DFT results

4H-SiC in P63mc, hexagonal, palladium substituting for carbon (Pd(C)), 4H polytype, C(h) site, q = +2, no phonon-carrier scattering, directionally averaged
functional: PBEsol (partly with r2SCAN force constants) + T-matrix and Boltzmann transport
remark: the same calculation in r2SCAN missed its lab check on dopants that give free carriers; the defect's scattering is probably a little low; from a small supercell, whose images affect the defect strongly
critical defect density nc for a 10% loss of lattice thermal conductivity (LTC) at 300 K: 2.9e+18 cm⁻³
critical defect density nc for a 50% loss of lattice thermal conductivity (LTC) at 300 K: 4.7e+19 cm⁻³

corundum-type Ga2O3, nitrogen substituting for oxygen (N(O)), direction-averaged, defect charge -1, carrier-phonon scattering not included
functional: HSE06 (partly with r2SCAN force constants) + T-matrix and Boltzmann transport
remark: the same calculation in r2SCAN missed its lab check on dopants that give free carriers; the defect's scattering is probably a little low
critical defect density nc for a 10% loss of lattice thermal conductivity (LTC) at 300 K: 5.3e+20 cm⁻³

w-AlN, lead substituting for aluminum (Pb(Al)), direction-averaged, defect charge -1, carrier-phonon scattering not included
functional: r2SCAN + T-matrix and Boltzmann transport
remark: this method missed its lab check on dopants that give free carriers; the defect's scattering is probably a little low
critical defect density nc for a 10% loss of lattice thermal conductivity (LTC) at 300 K: 1.2e+18 cm⁻³
critical defect density nc for a 50% loss of lattice thermal conductivity (LTC) at 300 K: 2.7e+19 cm⁻³

diamond (C), sodium interstitial (Na(i)), defects of charge +1, ignoring scattering from mobile carriers
functional: r2SCAN + T-matrix and Boltzmann transport
remark: this method missed its lab check on dopants that give free carriers
critical defect density nc for a 10% loss of lattice thermal conductivity (LTC) at 300 K: 1.3e+18 cm⁻³
critical defect density nc for a 50% loss of lattice thermal conductivity (LTC) at 300 K: 1.7e+19 cm⁻³

α-Al2O3, iron interstitial (Fe(i)), direction-averaged, defect charge +2, carrier-phonon scattering not included
functional: HSE06 (partly with r2SCAN force constants) + T-matrix and Boltzmann transport
remark: the same calculation in r2SCAN missed its lab check on dopants that give free carriers; the defect's scattering is probably a little low
critical defect density nc for a 10% loss of lattice thermal conductivity (LTC) at 300 K: 3.9e+19 cm⁻³
critical defect density nc for a 50% loss of lattice thermal conductivity (LTC) at 300 K: 6.4e+20 cm⁻³